When a regular O atom near the interface of Al2O3 on cation-terminated In0.5Ga0.5As(001) (0.5 Å into the amorphous Al2O3 from interface 1, the upper cation-terminated (001) face of In0.5Ga0.5As against Al2O3, total charge +1, reaction: H in a bond of the channel → H on the interface's O) is calculated with HISS + transition-state theory with a kT/h prefactor (remark: one path at one site in one model; the bonds that change differ from those named; the products have a lower arrangement; not checked against measurements), the log10 of the zero-point-corrected reverse rate per second (at 125 °C) is 8.1 and the log10 of the zero-point-corrected reverse rate per second (at 400 °C) is 10.3.

We ran PBEsol on the band of the antisymmetric In-O stretch of OH bonded to In (one mode per cell) at the reacting site before the step In-O-H* + HfCl4 → In-O-HfCl3* + HCl (earlier: InMe3 binds at O-H and loses Me as CH4, then H2O replaces the grafted group's Me with OH, releasing CH4 (twice)) on SiO2(101) (α-cristobalite, 4.9 single silanols/nm²) (cell covering 1.6 square nanometres) and found that its mean length of the stretching bonds is 2.016 Å.

We ran HSE06 on Ga on As's site next to N on As's site in zinc-blende GaAs (F-43m) (charge 0, spin 1, about Cs symmetry, nucleus: As with 4 Ga at 2.45 to 2.52 Å, 3.91 Å from the atom with the most spin, mean of 2 alike) (remark: the ground state is unsure; the isotropic part lacks core polarization; in a test radical the isotropic part was over 25% off the all-electron value) and found that its isotropic ⁷⁵As hyperfine coupling a is 18.9 MHz and its axial ⁷⁵As hyperfine coupling b (A∥ = a + 2b) is 10.5 MHz.

We ran r2SCAN+rVV10 on the etch step *InF3 + *O + HF(g) + HF(g) → *InF3-F + *O-H + HF(g) (HF splitting its H-F bond over InF3 and O, with a second HF as the proton's relay) on fluorinated bixbyite In2O3(111), with 10.1 F per nm² (at a site with one In that starts bonded to O at 2.09, O at 2.17, O at 2.29, F at 2.11, F at 2.16 and F at 2.24 Å, 1.78 nm² cell) (remark: not checked against measurements; a surface atom is also pulled from its site; the surface has many forms, and lower ones may exist) and found that its reaction energy (from the separated reactants to the separated products) is -0.32 eV, its reaction energy (from the separated reactants to the adsorbed products, before desorption) is -0.80 eV and its desorption energy of the gaseous product is 0.48 eV.

When Be on B's site next to Si on B's site in BN (F-43m) (charge 0) is calculated with r2SCAN, the Bader charge of N (one atom 1.0 Å from the defect's centre) is -2.29 e, the Bader charge of N (mean over 4 atoms 2.1 Å from the defect's centre) is -2.25 e, the Bader charge of N (one atom 2.8 Å from the defect's centre) is -2.25 e, the Bader charge of B (mean over 2 atoms 2.8 Å from the defect's centre) is 2.20 e, the Bader charge of N (one atom 2.9 Å from the defect's centre) is -2.25 e and the Bader charge of B (mean over 2 atoms 3.3 Å from the defect's centre) is 2.20 e.

When an O atom (bonded to 2 In and 1 Ga; 3.45 Å from the defect) at interstitial H (charge +1; as a hydroxyl; nearest metals Zn at 2.5 Å, Ga at 2.6 Å, In at 2.6 Å, In at 2.7 Å and In at 2.7 Å) in amorphous oxide with a metal composition of In:Ga:Zn = 2:3:1 is calculated with r2SCAN (remark: such values missed their lab check; a learned potential made the glass), the quadrupole coupling C_Q of ¹⁷O is 5.23 MHz and the field-gradient asymmetry η is 0.61.

When Cu on Mg's site in MgO (Fm-3m) (charge 0, spin 1/2, about D4h symmetry, nucleus: O with 1 Cu at 2.03 Å and 5 Mg at 2.11 to 2.17 Å, 2.03 Å from the atom with the most spin, mean of 2 alike) is calculated with r2SCAN on HSE06 geometries, the quadrupole coupling eQVzz/h of ¹⁷O is -3.09 MHz and the net spin on the atom (in its Voronoi cell) is 0.091 electrons.

We ran r2SCAN on C on N's site next to a vacancy of N in wurtzite AlN (P63mc) (charge +2, Cs symmetry, atom: the defect's C, with 4 Al as neighbours) and found that its single-atom (Einstein) wavenumber (stiffest axis, with all other atoms held) is 829 cm-1, its single-atom (Einstein) wavenumber (middle axis, with all other atoms held) is 706 cm-1 and its single-atom (Einstein) wavenumber (softest axis, with all other atoms held) is 657 cm-1.

We ran rev-vdW-DF2 on the surface reaction H2O* + I* → HI* + OH* on ScSi(010) (setting c < a < b) with a mixed Sc/Si surface termination (remark: this method missed its lab check) and found that its activation barrier from the separately adsorbed reactants is 1.09 eV.

We ran harmonic transition-state theory on optB88-vdW//rev-vdW-DF2 on the reaction Cu(hfac)(vtms)* → Cu(CF3C(O)CC(CF3)O)(vtms)* + H* on Al-terminated θ-CuAl2(001) precovered with 1.6 CH3CH(CH2)CH3 per nm² (1.83 nm² cell, hfac: hexafluoroacetylacetonate, vtms: vinyltrimethylsilane, SiC5H12) (remark: the same calculation in rev-vdW-DF2 missed its lab check on clean surfaces' barriers; the layer has a lower arrangement that the search missed; may be too fast, as any rise to the separated fragments isn't counted) and found that its log10 of the forward rate constant in s⁻¹ (200 °C) is -10.8, its log10 of the forward rate constant in s⁻¹ (300 °C) is -6.6, its log10 of the forward rate constant in s⁻¹ (400 °C) is -3.6 and its log10 of the reaction probability per collision from the gas (300 °C, if the layer doesn't block it) is 0.0.

We ran r2SCAN molecular dynamics on one impact of a neutral 25 eV Ar atom on Cl-terminated Ge(100)-(2×1) (one Cl per dimer atom) (normal incidence, impact parameter 0.90 Å to Cl (2.0 Å above the top) and 0.65 Å to Ge (at the top), slab at 0 K, at the instant of peak force on the projectile) (remark: one trajectory, not a mean) and found that its force on the projectile is 26.2 eV/Å, its distance from the projectile to the nearest Cl atom is 1.71 Å, its depth of the projectile (below the host's highest atom, negative above it) is -3.16 Å and its kinetic energy of the projectile is 11.13 eV.

When stepped Mo(321) with one Mo atom at a depth of 0.7 Å replaced by Nb is calculated with rev-vdW-DF2 (remark: this method missed its lab check on pure metals), the substitution energy (Nb taken from solid Nb, Mo returned to solid Mo) is -0.49 eV and the segregation energy (from the like site 4.0 Å deep, negative if this site is favored) is -0.13 eV.

When the recoil ejection of O from the surface of chlorinated monoclinic HfO2(-111), with 2.3 terminal Cl and 6.9 bridging Cl per nm² (kick 25° from the outward normal at a random open azimuth to the O atom, which has 3 O-Hf bonds to the surface and lies 2.20 Å below the highest atom, 1.31 nm² cell at 0 K, one trajectory after a recoil of 11.75 eV) is calculated with r2SCAN molecular dynamics, the gain in potential energy (at 5.37 fs) is 1.38 eV, the gain in potential energy (at 10.55 fs) is 4.70 eV, the gain in potential energy (at 17.28 fs) is 7.45 eV, the gain in potential energy (at 27.72 fs) is 9.05 eV, the gain in potential energy (at 42.41 fs) is 9.72 eV and the gain in potential energy (at 54.99 fs) is 10.08 eV.

We ran r2SCAN+rVV10 on Y-substituted m-phase HfO2 (P21/c) with an Y cation fraction of 12.5% and a compensating O-vacancy fraction of 3.12% (epitaxial constraint: polar phase (001), biaxial strain -2%, orientation of lowest energy for this phase, 1 SQS, Hf28Y4O62) and found that its effective coordination number of Y is 6.6, its mean bond length of Y is 2.257 Å, its effective coordination number of Hf is 6.4, its mean bond length of Hf is 2.101 Å, its effective coordination number of O is 3.3 and its mean bond length of O is 2.113 Å.

When a Cl atom (in BCl2; bonded to B, and to Al of the surface) of the adsorbed product of the step BCl3 → BCl2* + Cl* on bare Al(111) (coverage 0.91 per nm²) is calculated with r2SCAN+rVV10 (remark: the product may have lower forms), the bond length Cl-B is 1.91 Å, the bond length Cl-Al (to the surface) is 2.44 Å and the height above the adsorbate-free surface's top heavy atom is 2.5 Å.

When Re on Mo's site next to Se on S's site in 2H-MoS2 (P63/mmc) (2H polytype, at the measured lattice, charge -1) is calculated with r2SCAN (remark: such values missed their lab check, which had only other elements), the initial-state Mo 3d binding-energy shift from the perfect crystal (one atom 4.0 Å from the defect's centre) is -0.29 eV, the initial-state S 2p binding-energy shift from the perfect crystal (one atom 4.1 Å from the defect's centre) is -0.24 eV, the initial-state S 2p binding-energy shift from the perfect crystal (mean over 2 atoms 4.2 Å from the defect's centre) is -0.34 eV, the initial-state S 2p binding-energy shift from the perfect crystal (one atom 4.8 Å from the defect's centre) is -0.36 eV and the initial-state Mo 3d binding-energy shift from the perfect crystal (one atom 5.3 Å from the defect's centre) is -0.48 eV.

When an interstitial boron atom in cubic C (Fd-3m) (q = -1) is calculated with HSE06 (partly with r2SCAN force constants) + T-matrix (remark: not checked against measurements; from a small supercell, whose images affect the defect strongly), the lowest resonant phonon-scattering frequency (sharp or broad, from the scattering phase shifts) is 13 THz.

We ran HSE06 on a regular C-C bond with added 2 H near the interface of SiO2 on the polar faces of 4H-SiC (model 4) (1.1 Å into the 4H-SiC from interface 1, the Si face, (0001), of 4H-SiC against SiO2) (remark: one site in one model; not checked against measurements) and found that its binding energy (positive if bound) relative to 2 free H atoms (charge -1 before and after) is 4.38 eV.

We ran r2SCAN on hydrogen interstitial migration in tetragonal MoSi2 (I4/mmm) (remark: not checked against measurements) and found that its migration barrier for diffusion in three dimensions (without zero-point energy) is 0.77 eV and its migration barrier for diffusion in three dimensions (with zero-point energy) is 0.73 eV.

When a Zn atom (bonded to 5 O; 3.79 Å from the defect) at an O vacancy holding one H (charge -1; as H on metal; the missing O was bonded to 3 Ga; nearest metals Ga at 1.6 Å, Ga at 1.7 Å, Ga at 2.1 Å, Ga at 3.2 Å and Ga at 3.6 Å) in amorphous Ga-Zn oxide (Ga:Zn = 5:1) is calculated with r2SCAN (remark: not checked against measurements; a learned potential made the glass; metals trap two of the electrons; without the cell's charged background, about 0.2 eV higher per unit of positive charge; with the core hole its sign may differ), the initial-state Zn 1s binding-energy shift (relative to its element's mean in the defect-free film) is -0.28 eV and the initial-state Zn 1s binding-energy shift (relative to the same atom without the defect) is -0.15 eV.

We ran r2SCAN on cubic ZnS (F-43m) with Ga/(Ga+Zn) = 3.12% (8.0×10²⁰ cm⁻³) (periodically repeated neutral dopants, lattice constants fixed at the undoped r2SCAN values, no SOC) (remark: not checked against measurements; its carriers are neither clearly free nor bound) and found that its band velocity relative to the undoped band's (corrected for the array's band folding, conduction band, at the level that one electron per dopant would reach) is 0.94, its spectral weight kept by the unfolded band (conduction band, at the level that one electron per dopant would reach) is 82 %, its share of the band on Ga (conduction band, at the level that one electron per dopant would reach) is 2.2 % and its share of the band on the replaced atom before doping (conduction band, at the level that one electron per dopant would reach) is 1.4 %.

We ran CCSD(T)//ωB97X-D3(BJ) on the gas-phase insertion AlH(CH3)2 + SiHCl → AlH(SiHClCH3)(CH3) (remark: an atom bridges the metal and another atom in the product) and found that its reaction enthalpy at 298 K is -184.8 kJ/mol.

We ran r2SCAN-D4//ωB97X-D3(BJ) on the gas-phase protolysis Ni(EtCp)2 + HI → Ni(EtCp)I + EtCpH (EtCpH: 1-ethylcyclopentadiene) (remark: the same calculation in ωB97M-V missed its lab check on activation energies) and found that its activation enthalpy at 298 K (from separated reactants, triplet path) is 22.8 kJ/mol.

We ran PBE0-D3(BJ)//ωB97X-D3(BJ) on the pre-reaction complex of the gas-phase protolysis MoO(CH3O)3Cl + CH3OH → MoO(CH3O)4 + HCl (singlet state) (remark: not checked against measurements) and found that its enthalpy at 298 K relative to the separated reactants is -46.8 kJ/mol.

We ran r2SCAN on an O atom (bonded to 2 Ga; 3.96 Å from the defect) at interstitial H (charge +1; as a hydroxyl; nearest metals Ga at 2.5 Å, Ga at 2.5 Å, Ga at 2.8 Å, Ga at 2.9 Å and Ga at 3.2 Å) in amorphous Ga2O3 (remark: such values missed their lab check; a learned potential made the glass; includes a lasting rearrangement of the glass; the sign means little, as η is near 1) and found that its quadrupole coupling C_Q of ¹⁷O is -5.50 MHz and its field-gradient asymmetry η is 0.91.

We ran r2SCAN with HSE06 band edges on substitutional manganese on the aluminum site in monoclinic YAl3N4 (Cm) (ordered compound, not a random alloy, Wyckoff site 2a, 4 × N at d_avg = 1.95 Å, Δμi = 0 for every element i (relative to the pure element)) (remark: not checked against measurements) and found that its formation energy with Fermi level in mid gap is 2.32 eV and its most stable charge with Fermi level in mid gap is 0.00 e.

When vacancy-compensated Al-doped Hf0.25Zr0.75O2 in the antipolar Pbca structure, 12.5% Al on cation sites, 3.12% V_O on O sites (fully relaxed Zr21Hf7Al4O62 supercell, one special quasi-random structure) is calculated with r2SCAN+rVV10, the mean Bader charge of Al is 2.59 e, the mean Bader charge of Zr is 2.68 e, the mean Bader charge of Hf is 2.72 e and the mean Bader charge of O is -1.38 e.

We ran optB88-vdW//rev-vdW-DF2 on the reaction Rh(EtCp)(chd)* → Rh(cyclo[C(CHCH3)CHCHCHCH])(chd)* + H* on Rh(211) precovered with 11.2 H per nm² (1.78 nm² cell, chd: 1,3-cyclohexadiene) (remark: the same calculation in rev-vdW-DF2 missed its lab check on clean surfaces' barriers) and found that its activation barrier from the adsorbed reactant is 0.64 eV and its energy of the transition state relative to the gas-phase reactant is -2.06 eV.

We ran HSE06 on substitutional nickel on the zirconium site in baddeleyite (ZrO2) (charge +2, spin 1, about C1 symmetry, nucleus: O with 3 Zr at 2.03 to 2.21 Å, 2.79 Å from the atom with the most spin) (remark: a lower, rearranged state exists) and found that its isotropic ¹⁷O hyperfine coupling a is -4.11 MHz, its axial ¹⁷O hyperfine coupling b (A∥ = a + 2b) is -3.40 MHz, its net spin on the atom (in its Voronoi cell) is 0.040 electrons, its net s spin on the atom (in its PAW sphere) is 0.001 electrons and its net p spin on the atom (in its PAW sphere) is 0.037 electrons.

When the (V_O + F) complex near the SiO2/Si0.75Ge0.25(110) interface with Si0.75Ge0.25 coherently strained to Si (at a depth of 0.3 Å in amorphous SiO2 from interface 1) is calculated with HISS (remark: one site in one model; a metastable level in HSE06; the same calculation in HSE06 missed its lab check), the transition level above valence band of Si0.75Ge0.25 (+1/0) is 0.90 eV and the transition level above valence band of Si0.75Ge0.25 (0/-1) is 1.01 eV.

We ran r2SCAN+rVV10 on the reaction Si-O + H2 → Si-H + H-O of one molecule with one Si-O bond in amorphous MgSiO3 (at one 1.73 Å bond picked as typical, with the attacked Si bonded to 4 O, and the leaving O to 2 Si and 1 Mg at angles of 94° and 158° to the bond, with the molecule beside it, before it reacts) (remark: a learned potential made the glass) and found that its Bader charge of the attacked Si is 3.21 e, its Bader charge of the leaving O is -1.66 e, its Bader charge of the molecule's attacking H is 0.02 e and its Bader charge of the transferred H is -0.06 e.

We ran HSE06 on r2SCAN geometries on an H atom (neighbours In at 1.98 Å (which has 4 O), In at 2.10 Å (5 O); nearest O at 2.57 and 2.67 Å) at an O vacancy with one H 2.6 Å away (charge -1; as H on metal; the missing O was bonded to 2 In and 1 Zn; the metals nearest to the vacant site are In at 1.5 Å, In at 1.9 Å, Zn at 3.3 Å, Zn at 3.4 Å and Zn at 3.5 Å) in a-InGaZnO4 at a low density of 5.53 g/cm³ (remark: such values missed their lab check, which had only other elements; a learned potential made the glass; the structure isn't a minimum in HSE06; metals trap two of the electrons, and in HSE06 such forms are almost never as stable as charge +1; the sign means little, as η is near 1) and found that its quadrupole coupling C_Q of ²H is -0.024 MHz and its field-gradient asymmetry η is 0.97.